compound	space group	system	method	result	experimental value
Y2MgBe2Si2O10	P21/c	-	r2SCAN meta-GGA	density 4.16 g/cm^3; E_compound − E_competing phases -18 meV/atom; cohesive energy E_c 6.61 eV atom⁻¹	-
BaCrF5	P212121	-	r2SCAN+rVV10	formation energy -3.69 eV atom⁻¹	-
Sr3AlO4F	I4/mcm	-	r2SCAN meta-GGA	density 4.86 g/cm^3; E_compound − E_competing phases -20 meV/atom; cohesive energy E_c 5.71 eV atom⁻¹	-
ZnIn2SnO6	R3, rhombohedral	-	r2SCAN+rVV10	elongation of the Wulff shape 1; sphericity of the Wulff shape 0.95	-
ScHf3S6	C2/m, monoclinic	(131) facet	r2SCAN+rVV10	surface energy per unit area 0.79 J/m^2	-
SrNd2Se4	I-42d, tetragonal	(110) facet	r2SCAN+rVV10	surface energy per unit area 0.87 J/m^2	-
MgAgAl	Amm2, orthorhombic	-	r2SCAN meta-GGA	formation energy -0.13 eV atom⁻¹	-
Cu3TaTe2Se2	Cmm2, orthorhombic	(130) facet	r2SCAN+rVV10	surface energy per unit area 0.74 J/m^2	-
La3ZnSi3	Cmcm, orthorhombic	-	r2SCAN meta-GGA	volume per atom 24.2 Å3/atom	-
stannite Cu2CdSiTe4	I-42m, tetragonal	-	r2SCANh	computed lowest direct bandgap 1.32 eV; bandgap calculated with spin–orbit coupling (SOC) 1.13 eV; density 5.78 g/cm^3; E_compound − E_competing phases -4 meV/atom	density = 5.8811 g/cm³ (tetragonal, calculated from X-ray cell)
RuAsTe	P21/c, monoclinic	-	HSE06 with spin-orbit coupling where it matters, at 300 K	density of states effective mass of holes calculated with the HSE06 hybrid functional 0.73 m₀	-
Sc2GeO5	C2/c	neutral O vacancy, O-rich	r2SCAN meta-GGA	formation energy E_f 4.20 eV	-
Na2Hf3Te6	C2/m, monoclinic	-	r2SCAN+rVV10	density 6.97 g/cm^3; E_compound − E_competing phases 9 meV/atom; cohesive energy E_c 4.40 eV atom⁻¹; density of states at the Fermi energy 0.38 per eV per atom	-
KAgSn3	I4mm, tetragonal	-	r2SCAN+rVV10	volume per atom 28.1 Å3/atom	-
Ca23MnHf4O32	Cmmm, orthorhombic	-	r2SCAN0	computed energy band gap 5.94 eV	-
Sr3AlHO4	I4/mcm, tetragonal	-	an estimate of Ce³⁺'s light (r2SCAN+U ΔSCF and a learned potential's force constants)	estimated Stokes shift of the Ce³⁺ emission 0.16 eV; estimated bandwidth of each component of the Ce³⁺ emission doublet at 300 K 184 meV	-